Crystal	Space group	System	Method	Remark	Result
mono-H-terminated Si(111), one H per top-layer Si	-	etch step (*Si)GeCl3 + Cl(g) → *Si• + GeCl4(g) (Cl• breaking the last Ge-Si back bond, from the Ge side), 1.15 nm² cell	r²SCAN+rVV10	this method missed its lab check on barriers; its electronic state is in doubt; semilocal DFT tends to lower or remove radicals' barriers; the saddle covers only a later part of the step; the saddle covers only part of the step	reverse barrier (from the adsorbed products) 0.59 eV
Ru	P63/mmc	jump of one solute Cu atom into a neighboring Ru vacancy, 2.64 Å jump with fractional vector 0.33, 0.67, 0.5	LAK + a wind-force scattering model	the same calculation in r2SCAN missed its lab check; the calculated sign isn't robust; its sign is often wrong in transition metals	electron-wind coefficient K, the wind's effective charge times the resistivity (negative if pushed along the electron flow) (current along the jump) 20 μΩ cm
amorphous In-Zn-O with In:Zn = 1:3	-	Zn atom (with a share of the trapped electrons; neighbours O at 2.01, 2.05 and 2.05 Å; nearest metal Zn at 2.45 Å; 4.82 Å from the defect) at interstitial H (charge -1; as a hydroxyl; nearest metals Zn at 2.3 Å, Zn at 2.5 Å, Zn at 2.6 Å, In at 2.7 Å and Zn at 3.0 Å)	HSE06 ΔSCF on r²SCAN geometries	not checked against measurements; a learned potential made the glass; it may ionize in a larger cell; metals trap two of the electrons, and in HSE06 such forms are almost never as stable as charge +1; without the cell's charged background, about 0.2 eV higher per unit of positive charge	core-level Zn 2p binding-energy shift (relative to its element's mean in the defect-free film) -0.61 eV
alpha-quartz SiO2(0001) bearing 9.7 geminal silanol groups per square nanometer	-	C atom (in C12H31N4W; bonded to N and 3 C; one of 2 alike) of reacted W(NtBu)2(NMe2)2 (turned into C12H31N4W (with H from the slab, on O)), coverage 0.70 per nm²	r²SCAN ΔSCF on r²SCAN+rVV10 geometries	its lab check passed, but had no case like this; other products may be lower	core-level C 1s binding energy (from the vacuum level of the adsorbate-free surface, calibrated to one measured line) 291.27 eV
reaction Mo((CH3)3CNH)((CH3)3CN)(NH)* → Mo((CH3)3CN)(NH)* + (CH3)3CNH* on Mo/N-terminated β-Mo2N(001)	-	-	harmonic transition-state theory on optB88-vdW//rev-vdW-DF2	the same calculation in rev-vdW-DF2 missed its lab check on barriers; the program warned about an electronic state	log10 of the forward rate constant in s⁻¹ (200 °C) 6.9; log10 of the forward rate constant in s⁻¹ (300 °C) 7.9; log10 of the forward rate constant in s⁻¹ (400 °C) 8.6; log10 of the backward rate constant in s⁻¹ (300 °C, per site at unit coverages) 8.3
m-hafnium dioxide	-	P substitutional on Hf, charge +1, P relaxed off the site, no free-carrier scattering, 1e20 defects/cm³, 300 K, relaxation-time approximation	HSE06 (partly with r²SCAN force constants) + T-matrix and Boltzmann transport	the same calculation in r2SCAN missed its lab check on dopants that give free carriers; the defect's scattering is probably a little low; the host's anharmonic force constants fit less well than usual	phonon frequency (below which 50% of the heat is carried) 2.1 THz; phonon mean free path (below which 50% of the heat is carried) 25 nm
ZnInGaO4	R3m	Nb on In's site, ordered model, charge +2, no free-carrier scattering, 1e20 defects/cm³	HSE06 (partly with r²SCAN force constants) + T-matrix and Boltzmann transport	the same calculation in r2SCAN missed its lab check on dopants that give free carriers; the defect's scattering is probably a little low; the change in the bonds probably reaches beyond the atoms calculated; the real, disordered material conducts heat much less well	mean phonon-defect scattering rate from the force-constant change alone (0.5 THz) 0.023 ns⁻¹; mean phonon-defect scattering rate from the force-constant change alone (1 THz) 0.33 ns⁻¹; mean phonon-defect scattering rate from the force-constant change alone (1.5 THz) 2.7 ns⁻¹; mean phonon-defect scattering rate from the force-constant change alone (2 THz) 52 ns⁻¹; mean phonon-defect scattering rate from the force-constant change alone (3 THz) 76 ns⁻¹; mean phonon-defect scattering rate from the force-constant change alone (4 THz) 83 ns⁻¹
bixbyite In2O3	Ia-3	P on O's site, charge +5, P relaxed off the site, like an interstitial beside a vacancy, no free-carrier scattering, 1e20 defects/cm³, 300 K, relaxation-time approximation	HSE06 (partly with r²SCAN force constants) + T-matrix and Boltzmann transport	the same calculation in r2SCAN missed its lab check on dopants that give free carriers; the defect's scattering is probably a little low; may not be converged in the phonon mesh; rough, as an atom is too loosely held to be harmonic	phonon frequency (below which 50% of the heat is carried) 1.5 THz; phonon mean free path (below which 50% of the heat is carried) 34 nm
dissociation of ClOF into ClF and O in the gas phase	-	-	CCSD(T)//ωB97X-D3(BJ)	not checked against measurements	bond dissociation energy at 0 K 1.62 eV
CCHCHCHO* dissociation to CCHCCHO* + H* at the (321) surface of molybdenum	-	-	r²SCAN+rVV10//rev-vdW-DF2	not checked against measurements	reaction energy (each species adsorbed separately) -0.45 eV
V_O–Cl complex near the a-Al2O3/bixbyite In2O3(001) interface	-	0.1 Å into the amorphous Al2O3 from interface 1	DFT-HSE06	one site in one model; shallow levels aren't counted	stable charge across the gap of bixbyite In2O3 1 e
free-standing Hf0.5Zr0.5O2 slab (parent phase: monoclinic P21/c, orientation: (010), cation layers: 6)	-	Hf and Zr in alternate planes, with 3 H2O taken up on each face per 27 Å² cell	one-shot HSE06 on r²SCAN+rVV10 orbitals and geometries	not checked against measurements; some molecules are loosely bound and turn easily; sensitive to the arrangement of H; the k-mesh can miss a band edge	electron affinity (from the bulk band edge, face with the higher vacuum level) 1.07 eV; electron affinity (from the bulk band edge, face with the lower vacuum level) 1.00 eV
4H-silicon carbide	-	Pb substitutional on C, on the 2b site with 4 Si neighbours at a mean 1.88 Å	r²SCAN with HSE06 band edges	spin-orbit coupling matters here, and is left out; the host's gap may be too narrow	transition level above valence band (+2/+1) 0.75 eV; transition level below conduction band (+2/+1) 2.39 eV; transition level above valence band (+1/0) 1.27 eV; transition level below conduction band (+1/0) 1.87 eV
Al6Re	#63	interstitial N	DFT-r2SCAN	-	relaxation volume (224-site supercell) 9.8 Å³; distance from the defect atom to the nearest Al atom 1.80 Å
ferroelectric Pca2_1 Hf0.5Zr0.5O2(001) film sandwiched between Mo(110) electrodes under short-circuit conditions	-	8 cation planes thick, ordered alloy, bcc Mo strained to fit the film, abrupt single-domain model, polarization counted from cubic fluorite, with Al in place of all the outermost cations and 1/2 O removed for each outermost cation at its top interface	LDA on r²SCAN+rVV10 geometries	not checked against measurements	difference between the polarities in the two interfaces' mean electron barrier (polarized up minus down) -0.76 eV; energy difference between the polarities (polarized up minus down) -0.42 J/m²
2H-WSe2	P63/mmc	Li on W's site, with the pure elements as reservoirs	rev-vdW-DF2 with HSE06 band edges	a lower state may be missing; not checked against measurements	formation energy with Fermi level in mid gap 2.65 eV; most stable charge with Fermi level in mid gap -1 e